Computed values

Formula & Symmetry & System & experiment & Functional & Remark & Result \\
\hline
cadmium metasilicate & Pmma, No. 51 & - & CdSiO3 (phase not stated): formation enthalpy = -271.06 kcal/mol (298 K) & rev-vdW-DF2 & - & formation energy -2.10 eV per atom \\
anticotunnite magnesium germanide & - & -0.8% biaxial strain in the (001) plane & unstrained Mg2Ge (cubic, Fm-3m): density = 3.09 g/cm³ & r²SCAN & - & lattice parameter along the a axis 6.989 Å; b 4.172 Å; unit-cell parameter c 8.059 Å; volumetric mass density 3.427 g cm⁻³; average nearest-neighbor distance 2.698 Å; minimum distance from Ge to its nearest neighbors 2.644 Å \\
Rh$_{2}$CoCuAl$_{4}$ & R$\bar{3}$m, No. 166 & - & - & HSE & - & density of states within about 0.2 eV of the Fermi energy 0.384 states/eV per atom \\
Ba2Pd4AuP3 & P-4m2 & - & - & optPBE-vdW & - & density of states within about 0.2 eV of the Fermi energy 0.532 states/eV per atom \\
B5N3As2 & Cm & +2% biaxial strain in the (001) plane & - & HSE & - & calculated bandgap energy 0.94 eV \\
K$_{2}$NaTa$_{3}$O$_{9}$ & P$\bar{3}$m1, No. 164 & -2.4% biaxial strain in the (0001) plane & - & HSE & - & calculated direct gap E$_{g}$,dir 3.846 eV; energy relative to the unstrained structure 17.78 meV/atom; average of the two in-plane principal stresses (tension taken as positive) -9.425 GPa \\
Ga$_{9}$Mn$_{3}$Y & C2/m, No. 12 & [001] axis strained uniaxially by +1.5% & - & HSE & - & net spin moment 0.71 μB per atom \\
CrRuIr$_{2}$ & P4/mmm, No. 123 & - & - & LDA & doubtful: it includes the strain energy of another functional's geometry & formation energy -0.08 eV per atom \\
TaMoCo & P3m1, No. 156 & - & - & PBEsol+DMFT & - & max. long-lived d moment (PM state) 0.497 μ_B; largest equal-time local magnetic moment of any d shell 1.778 μ_B; quasiparticle mass renormalization 1.526 \\
ScAgNiGa & F$\bar{4}$3m, No. 216 & - & - & r²SCAN & - & density of states within about 0.2 eV of the Fermi energy 0.552 states/eV per atom; average Fermi velocity 4.619 10⁵ m/s; total energy with respect to the P63mc structure 62.83 meV/atom \\
MnPt2Cd & P4/mmm & - & - & GGA-PBEsol & - & V/N 15.3 Å³ per atom \\
SiTe & C2 & - & - & HSE06+D3 & - & calculated direct gap E$_{g}$,dir 1.160 eV \\
Ca$_{2}$Al$_{2}$SiGeO$_{8}$F$_{2}$ & C2, No. 5 & - & - & SevenNet-0+D3(BJ) (machine-learned potential) & - & V/N 11.2 Å³ per atom \\
SrAg$_{5}$ & F$\bar{4}$3m, No. 216 & - & - & HSE & - & K$_{0}$ 59 GPa \\
MgV2O5 & Cmcm & at 12 GPa & - & B1WC & - & calculated bandgap energy 2.77 eV \\
BaLuCuS3 & Cmcm & - & - & PET-OMAD-S (machine-learned potential) & - & V/N 21.6 Å³ per atom \\